First-principles data

Within PBE0@PBE, an ultrathin sheet of GaSe is found to have an electron affinity (EA) of 3.41 eV. As measured, AgCl (Fm-3m) has an electron affinity of 3 eV. Within r2SCAN, the (001) face of rock salt AgCl (11.1 Å thin film) is found to have an electron affinity (EA) of 4.13 eV. Within vdW-DF-cx, an ultrathin sheet of hexagonal HfSSe (space group P6₃mc, no. 186) (2L) (remark: doubtful) is found to have an electron affinity (EA) of 5.74 eV. The (110) face of c-BP (12.8 Å thin film) was studied in HSE06, where its electron affinity (EA) equals 4.78 eV.